near-interface V_O–H complex for SiO2 on polar-face 4H-SiC, depth 0.7 Å in a-SiO2 from interface 2, on C-face 4H-SiC (000-1); HISS (remark: one site in one model; not checked against measurements); passivation reaction energy (negative if exothermic) exchanging atoms with H2 molecules (Fermi level at mid-gap of 4H-SiC): -0.14 eV